Calculated properties

Formula  Symmetry  Theory  Mass per unit volume [g/cm³]  ΔE vs. competing phases [meV/atom]  Cohesive energy [eV atom⁻¹]  Electronic density of states at the Fermi level N(EF) [per eV per atom]
monoclinic Cu₄WSe₅  Cm  r2SCAN+rVV10  6.65  40  4.12  0.19